DFT results

According to DFT-HSE06, orthorhombic AlFe$_{2}$MnNb$_{2}$ (space group Cmcm) has a density of states within about 0.4 eV of the Fermi level of 0.625 states/eV per atom, a spin polarisation near the Fermi level of 15.48 % and a largest spin moment on one atom of 3.652 μB.
According to DFT-PBEsol, Mg$_{Al}$ in D03-ordered AlFe$_{3}$ (1/8 substitution) has a density of states within about 0.4 eV of the Fermi level of 1.059 states/eV per atom, a spin polarisation near the Fermi level of -22.78 %, a net spin moment of the cell of 46.92 μB and a largest spin moment on one atom of 2.302 μB.
According to r2SCAN+rVV10, H$_{i}$ (q = 0) in tetragonal CoMnV$_{6}$ (space group P4/mmm) (calculated in a cell of 32 atoms) has a density of states within about 0.4 eV of the Fermi level of 0.792 states/eV per atom.
At the TM level, a neutral Al vacancy (6-fold site) in Co2AgCu2Al5 (space group Cm) (30-atom cell) (remark: doubtful: the average over energy may be far from the value at the Fermi level itself, and can even change the other way) shows a density of states within about 0.4 eV of the Fermi level of 0.475 states/eV per atom.
According to HSEsol, cubic CSc$_{3}$Si (space group Pm$\bar{3}$m) has a density of states within about 0.4 eV of the Fermi level of 0.374 states/eV per atom.
According to DFT-PBEsol, Mn substituting for Fe in Hf2Fe2Zn (space group P4/mbm) (1 in 12) has a density of states within about 0.4 eV of the Fermi level of 0.981 states/eV per atom, a spin polarisation near the Fermi level of -5.02 %, a net spin moment of the cell of 3.32 μB and a largest spin moment on one atom of 0.653 μB.
At the DFT (LDA) level, Ta$_{Al}$ (site 5 of 5) in tetragonal Al$_{3}$Ti (space group I4/mmm) (dopant: Ta, 8.33%) shows a density of states within about 0.4 eV of the Fermi level of 0.474 states/eV per atom.
According to DFT-r2SCAN, Hf$_{Sc}$ (q = 0) in tetragonal HfPt$_{6}$Sc (space group P4/mmm) (calculated in a cell of 32 atoms) has a density of states within about 0.4 eV of the Fermi level of 0.379 states/eV per atom.
At the DFT-HSE06 level, Sr substituting for La (next to 6 La, 2 Mg and 6 Zn) in MgLa4Zn3 (space group Pmmm) (1 in 16) shows a density of states within about 0.4 eV of the Fermi level of 0.813 states/eV per atom.
At the DFT-PBEsol level, Zr4Ta2SiC4 (space group C2/m) shows a density of states within about 0.4 eV of the Fermi level of 0.332 states/eV per atom, a shear modulus (Hill average) of 120.6 GPa, a Young's modulus (Hill average) of 298.1 GPa, a highest zone-centre vibration of the computed cell of 626.9 cm⁻¹, an energy of mixing from Zr4Ta2C5 and Zr4Ta2Si5 in the C2/m structure of 162.2 meV/atom and a Poisson's ratio (Hill average) of 0.236.
At the r2SCAN+SOC level, Cd substituting for In in Zr3Pd2In (space group P4/mmm) (1 in 4) shows a density of states within about 0.4 eV of the Fermi level of 0.889 states/eV per atom.
According to DFT (LDA), hexagonal GeN$_{2}$SiV$_{4}$ (space group P$\bar{6}$m2) has a density of states within about 0.4 eV of the Fermi level of 0.774 states/eV per atom.
According to HISS, Zn substituting for Mg (site 2 of 5) in Mg15Mn (space group P-6m2) (1 in 30) has a density of states within about 0.4 eV of the Fermi level of 0.316 states/eV per atom, a spin polarisation near the Fermi level of -4.56 %, a net spin moment of the cell of 8.951 μB and a largest spin moment on one atom of 4.722 μB.
According to DFT (LDA), Bi$_{V}$ in a sheet of PdTe$_{4}$V (1/6 substitution) has a density of states within about 0.4 eV of the Fermi level of 0.500 states/eV per atom, a spin polarisation near the Fermi level of 1.07 %, a net spin moment of the cell of 0.100 μB and a largest spin moment on one atom of 0.048 μB.
At the DFT-r2SCAN level, Ag$_{Cu}$ (q = 0) (site 3 of 3) in orthorhombic AgCu$_{7}$ (space group Cmmm) (calculated in a cell of 32 atoms) shows a density of states within about 0.4 eV of the Fermi level of 0.276 states/eV per atom.
According to BEEF-vdW, Pt$_{S}$ (q = 0) (site 5 of 8) in trigonal Nb$_{2}$PtS$_{8}$Ti (space group P3m1) (calculated in a cell of 36 atoms) has a density of states within about 0.4 eV of the Fermi level of 0.410 states/eV per atom.
According to DFT-r2SCAN, tetragonal Cr$_{4}$Mo (space group I4/m) (remark: doubtful: the average over energy may be far from the value at the Fermi level itself, and can even change the other way) has a density of states within about 0.4 eV of the Fermi level of 0.697 states/eV per atom.
According to DFT-PBEsol, V$_{Co}$ (q = 0) in rhombohedral Co$_{3}$IrZr$_{2}$ (space group R$\bar{3}$m) (calculated in a cell of 24 atoms) has a density of states within about 0.4 eV of the Fermi level of 1.242 states/eV per atom.
According to optB86b-vdW, orthorhombic GaHfSb$_{2}$Zr$_{5}$ (space group Amm2) has a density of states within about 0.4 eV of the Fermi level of 0.483 states/eV per atom.
At the r2SCAN+SOC level, Ba$_{La}$ in cubic CaCuLaPd (space group F$\bar{4}$3m) (1/8 substitution) shows a density of states within about 0.4 eV of the Fermi level of 0.609 states/eV per atom.
According to DFT (LDA), Cd substituting for Ag in LaPt4Ag (space group F-43m) (1 in 4) has a density of states within about 0.4 eV of the Fermi level of 0.538 states/eV per atom.
At the DFT-r2SCAN level, Hg$_{In}$ in tetragonal InIr$_{4}$Ti$_{3}$ (space group P4/mmm) (1/4 substitution) shows a density of states within about 0.4 eV of the Fermi level of 0.564 states/eV per atom.
At the DFT-HSE06 level, Zr substituting for Ti (site 2 of 4) in Ti7C3N4 (space group R-3m) (14.3% Zr) shows a density of states within about 0.4 eV of the Fermi level of 0.245 states/eV per atom.
According to SG4, Cu$_{i}$ (q = 0) in hexagonal AlCuMg$_{14}$ (space group P$\bar{6}$m2) (calculated in a cell of 48 atoms) (remark: doubtful) has a density of states within about 0.4 eV of the Fermi level of 0.353 states/eV per atom.